Calculated properties

When Cs2TaBr6(110) surface (space group Fm-3m, No. 225) (7.5 Å film) is calculated with DFT-PBEsol, the workfunction is 3.79 eV. We ran DFT-PBEsol on HfZrN2O(100) surface (space group I4mm, No. 107) (8.0 Å film) and found that its VBM depth below vacuum is 4.80 eV. We ran DFT-PBEsol on a neutral vacancy on the P sublattice (next to 3 Al and 1 Ga) in GaAl2P3 (space group P63mc, No. 186) (36-atom cell, from the pure elements) and found that its E_form is 3.92 eV. When a neutral vacancy on the Ta sublattice (next to 4 Ta and 12 V) in TiTa3V8 (space group P3m1, No. 156) (36-atom cell, from the pure elements) is calculated with PET-OMat-S (machine-learned potential), the E_form is 5.08 eV.